Calculated properties

## a-HfO2 with an OH site density of 6.7 sites/nm², reaction SnCl4 → SnCl3* + Cl*, supercell area of 1.19 nm²
r2SCAN+rVV10 results
remark: one patch of a glass that a learned potential made
dTS(Sn–O) of the bond formed in the reaction: 2.02 Å
dTS(Cl–Hf) of the bond formed in the reaction: 2.76 Å
dTS(Sn–Cl) of the bond cleaved in the reaction: 3.56 Å
lower bound on ν_imag of the transition state: 63 cm-1